First-principles data

DD-PBE0 on HSE06 geometries run on hexagonal La2O3 (No. 164), complex of an O monovacancy and a N atom occupying an O lattice site, charge 0, spin 1/2, on the O site with 6 La at a mean 2.73 Å and the O site with 4 La at a mean 2.39 Å, about Cs symmetry, nucleus: La with 6 O at 2.30 to 2.71 Å, 3.91 Å from the atom with the most spin, mean of 2 alike (remark: the isotropic part lacks core polarization) finished: ¹³⁹La isotropic hyperfine coupling constant = 139 MHz, anisotropic ¹³⁹La hyperfine coupling constant b (A∥ = a + 2b) = 23.2 MHz